DFT results

PbZrO4 in I41md, no. 109 by r²SCAN => mean Bader charge (Pb) 2.21 e, mean Bader charge (Zr) 2.73 e, mean Bader charge (O) -1.24 e
MnPd5In2 in Fmmm, no. 69 by r²SCAN => mean Bader charge (Mn) 0.89 e, mean Bader charge (Pd) -0.44 e, mean Bader charge (In) 0.67 e
MgCuSi2As4 in I-4, no. 82 by r²SCAN => mean Bader charge (Mg) 1.59 e, mean Bader charge (Cu) 0.28 e, mean Bader charge (Si) 1.21 e, mean Bader charge (As) -1.07 e
Ni2PtGe in P4/mmm by r²SCAN => mean Bader charge (Ni) 0.14 e, mean Bader charge (Pt) -0.76 e, mean Bader charge (Ge) 0.49 e
Ba6Ag2AuO in P21/c, no. 14 by r²SCAN => mean Bader charge (Ba) 1.04 e, mean Bader charge (Ag) -1.64 e, mean Bader charge (Au) -1.47 e, mean Bader charge (O) -1.51 e
tetragonal CoSe in P4/nmm, no. 129 by r2SCAN+rVV10 => mean Bader charge (Co) 0.47 e, mean Bader charge (Se) -0.47 e
Ra2CrF6 in Cmce, no. 64 by r2SCAN+U => mean Bader charge (Ra) 1.76 e, mean Bader charge (Cr) 1.56 e, mean Bader charge (F) -0.85 e
Rb2MoBr5Cl in Fmm2 by r2SCAN+U+rVV10 => mean Bader charge (Rb) 0.87 e, mean Bader charge (Mo) 1.78 e, mean Bader charge (Br) -0.58 e, mean Bader charge (Cl) -0.61 e
K3Bi2PuTe6 in C2/m, no. 12 by r2SCAN+rVV10 => mean Bader charge (K) 0.79 e, mean Bader charge (Bi) 0.91 e, mean Bader charge (Pu) 1.62 e, mean Bader charge (Te) -0.97 e
AuSc6O12 in R-3 by r²SCAN => mean Bader charge (Au) 1.75 e, mean Bader charge (Sc) 2.12 e, mean Bader charge (O) -1.20 e
CaZnMn3Si5O15 in P-1, no. 2 by r2SCAN+U => mean Bader charge (Ca) 1.64 e, mean Bader charge (Zn) 1.39 e, mean Bader charge (Mn) 1.58 e, mean Bader charge (Si) 3.32 e, mean Bader charge (O) -1.63 e
Na3Mn2TaSe6 in C2/m, no. 12 by r²SCAN => mean Bader charge (Na) 0.86 e, mean Bader charge (Mn) 1.20 e, mean Bader charge (Ta) 2.05 e, mean Bader charge (Se) -1.17 e